Simulation summary

harmonic transition-state theory on r2SCAN+rVV10//rev-vdW-DF2 predicts that the reaction Rh(acac)(CO)* → Rh(acac)* + CO* on Al/Rh-terminated RhAl(110) (acac: acetylacetonate) (remark: the same calculation in rev-vdW-DF2 missed its lab check on barriers; an earlier saddle may be higher) has a log10 of the rate constant of the forward reaction in s⁻¹ at 200 °C of 8.0, a log10 of the rate constant of the forward reaction in s⁻¹ at 300 °C of 8.7, a log10 of the rate constant of the forward reaction in s⁻¹ at 400 °C of 9.3 and a log10 of the reverse reaction rate per site in s⁻¹ at unit coverages and 300 °C of 10.4. r2SCAN meta-GGA predicts that Ru_Ti in rutile titanium dioxide has a QTAIM charge of the Ru atom with the defect in the +4 charge state of 2.52 e, a QTAIM charge of the Ru atom with the defect in the +3 charge state of 2.42 e, a QTAIM charge of the Ru atom with the defect in the +2 charge state of 2.33 e, a QTAIM charge of the Ru atom with the defect in the +1 charge state of 2.21 e, a QTAIM charge of the Ru atom with the defect in the 0 charge state of 1.94 e and a QTAIM charge of the Ru atom with the defect in the -1 charge state of 1.68 e. r2SCAN+rVV10 gives Cu(100) with adsorbed MoO2Cl2 and no other surface species or termination layer (associative (non-dissociative) adsorption at 0.99 nm⁻²) (remark: at best metastable, as a reacted form is lower in r2SCAN+rVV10) a net Bader charge of the adsorbate of -0.98 e and a work function change upon adsorption of 0.49 eV. B2GP-PLYP-D3(BJ)//ωB97X-D3(BJ) predicts that the gas-phase ion-pair formation e⁻ + SiH2(nPr) → SiH(nPr)⁺ + H⁻ + e⁻ (remark: not checked against measurements) has a reaction threshold energy from thermochemistry at 0 K of 10.13 eV.